Computed values

We ran r2SCAN+rVV10 on WPBr (P6̄m2) (cell parameters taken from WPCl) and found that its DOS within ~0.2 eV of EF is 0.706 states/eV per atom.
We ran PBEsol on Pt₂PdSi (Pmc2₁) and found that its DOS within ~0.2 eV of EF is 0.438 states/eV per atom.
We ran PW91 on TaNbCN (P3m1) (under uniaxial strain of -2.4% in the [0001] direction) and found that its DOS within ~0.2 eV of EF is 0.488 states/eV per atom and its mean magnitude of the group velocity on the Fermi surface is 3.857 10⁵ m/s.
We ran WC on TiRh3 (Pm-3m) (on the lattice of TiPd3) and found that its DOS within ~0.2 eV of EF is 0.943 states/eV per atom and its mean magnitude of the group velocity on the Fermi surface is 3.941 10⁵ m/s.
We ran PBEsol on L10 NiFe (P4/mmm) (at p = 3 GPa) and found that its DOS within ~0.2 eV of EF is 0.635 states/eV per atom, its mean magnitude of the group velocity on the Fermi surface is 4.555 10⁵ m/s, its DOS spin polarization near EF is -27.71 % and its largest on-site spin moment is 2.504 μB. In experiments on Fe0.5Ni0.5 (alloy, Fm-3m) at ambient pressure, the ordered moment is 2.6 μB (for Fe, neutron diffraction and magnetometry).
We ran vdW-DF-C09 on FeNiB₂ (I4̄m2) (+1.2% isotropic strain within the (100) plane) and found that its DOS within ~0.2 eV of EF is 0.635 states/eV per atom, its DOS spin polarization near EF is -38.10 % and its largest on-site spin moment is 1.207 μB.
We ran r2SCAN on titanium monoarsenide (Fm3̄m) (-3% isotropic strain within the (001) plane) and found that its DOS within ~0.2 eV of EF is 0.708 states/eV per atom, its mean magnitude of the group velocity on the Fermi surface is 4.798 10⁵ m/s, its strain energy Es is 36.18 meV atom⁻¹ and its ⟨σ∥⟩ (tension positive) is -11.61 GPa.
We ran PBE on CoRu3Si4 (Pm) (+1.5% uniaxial strain along [100], other dimensions held) and found that its DOS within ~0.2 eV of EF is 0.616 states/eV per atom, its DOS spin polarization near EF is -3.78 %, its largest on-site spin moment is 0.505 μB, its strain energy Es is 3.299 meV atom⁻¹ and its uniaxial stress σ (positive in tension) is 5.476 GPa.
When Ta₃Nb₂N₅ (Cm) is calculated with LDA, the DOS within ~0.2 eV of EF is 0.068 states/eV per atom.
We ran r2SCAN on W₂IrPt (Pmm2) (ε = +3% along [010], all other strain components zero) and found that its DOS within ~0.2 eV of EF is 0.481 states/eV per atom, its mean magnitude of the group velocity on the Fermi surface is 5.561 10⁵ m/s, its strain energy Es is 25.88 meV atom⁻¹ and its uniaxial stress σ (positive in tension) is 17.77 GPa.
We ran PBEsol on RuCoAl (Cmcm) (+2% isotropic strain within the (001) plane) and found that its DOS within ~0.2 eV of EF is 0.930 states/eV per atom, its DOS spin polarization near EF is -21.05 %, its largest on-site spin moment is 1.577 μB and its ⟨σ∥⟩ (tension positive) is 7.297 GPa.
When Ti₂TaCu₃ (P3m1) (at p = 15 GPa) is calculated with PBEsol, the DOS within ~0.2 eV of EF is 0.932 states/eV per atom.